α-cristobalite SiO2(101) with 4.9 F per nm², surface F atom (bonded to Si; level with the surface's top heavy atom; one of 4 alike)
functional: PBEsol ΔSCF on r2SCAN+rVV10 geometries
remark: its lab check passed, but had no case like this
core-level F 1s binding energy (from the vacuum level, calibrated to one measured line): 693.26 eV

gas-phase dissociative ionization e⁻ + BH3(PMe3) → BH2(PMe3)⁺ + H + 2 e⁻
functional: PBE0-D3(BJ)//ωB97X-D3(BJ)
remark: not checked against measurements
thermochemical threshold energy at 0 K: 9.70 eV

bare Ru(0001) slab, Xe atom (bonded to Ru of the surface) of reacted XeF2 (split into Xe (on Ru) and 2 × F (on Ru)), θ = 0.99 nm⁻²
functional: RPBE ΔSCF on r2SCAN+rVV10 geometries
remark: its lab check passed, but had no case like this; other products may be lower
core-level Xe 3d5/2 binding energy (from the Fermi level, calibrated to one measured line): 670.14 eV

B31 NiSi, Ag_Ni defect
functional: r²SCAN
remark: not checked against measurements
lowest principal value of the elastic dipole (positive if it expands the crystal): 9.0 eV
middle principal value of the elastic dipole (positive if it expands the crystal): 11.0 eV
highest principal value of the elastic dipole (positive if it expands the crystal): 11.8 eV